Computed values

Compound	Space group	Case	Theory	Remark	Result
Si<sub>3</sub>Ge (P-4m2) doped with manganese to 7.5×10²⁰ cm⁻³ (6.25% of the germanium sites)	-	ordered alloy, periodic array of neutral dopants, at the undoped r2SCAN lattice, no spin-orbit coupling	LAK on r2SCAN geometries	not checked against measurements; the valence band edge is ill-defined	calculated average majority-spin in-gap impurity band energy relative to the VBM 0.54 eV; calculated bottom of the majority-spin impurity band in the band gap, measured from the valence band maximum 0.35 eV; calculated energy above E<sub>v</sub> of the top of the majority-spin impurity band in the band gap 0.81 eV; occupation of the spin-up (majority) impurity band in the bandgap 0.0 %; fraction of the majority-spin in-gap impurity band localized on Mn 29 %; weight of the majority-spin in-gap impurity band on the neighbors of Mn 26 %
diamond cubic Si	-	Cu–Sn complex (Cu<sub>i</sub>–Sn<sub>Si</sub>), net spin 0 μB at charge +1 and 1 μB at charge 0	r²SCAN	depends on the cell's size; such energies were too low in their lab check	classical (Franck-Condon) emission energy for radiative electron capture at charge +1 0.08 eV; vertical photoionization energy for electron emission from charge state 0 0.10 eV; vertical emission energy for radiative hole capture at charge state 0 0.68 eV; vertical absorption energy for exciting a valence band electron to the defect at charge +1 0.69 eV
Al<sub>7</sub>BN<sub>8</sub>	Cm	substitutional Pb impurity at the Al site, an ordered alloy, on the 4b site with 4 N neighbours at a mean 1.90 Å	HSE	a charge may not be stable; the carriers may be the host's own; a further charge may be stable; this method missed its lab check	lowest stable net charge -3 e
β-Ga2O3	C2/m	Ti on Ga's site next to Zn on Ga's site, charge +1, spin 1/2, on the Ga site with 4 O at a mean 1.84 Å and the Ga site with 6 O at a mean 2.00 Å, about C1 symmetry, nucleus: Ga with 4 O at 1.82 to 1.87 Å, 3.24 Å from the atom with the most spin	PBEsol on HSE06 geometries	-	spin density integrated over the atom's Voronoi cell -0.002 electrons